DFT results

transition-state theory on RPBE with PBEsol's prefactor predicts that a single W adatom on Cu(111) with Mn in a quarter of its top layer (remark: not checked against measurements; functionals disagree on its spin; the added element's arrangement is assumed) has a hopping rate per path in the easiest direction at 25 °C of 0.062 s⁻¹, a hopping rate per path in the easiest direction at 100 °C of 32 s⁻¹, a hopping rate per path in the easiest direction at 250 °C of 39000 s⁻¹ and a hopping rate per path in the easiest direction at 400 °C of 2e+06 s⁻¹.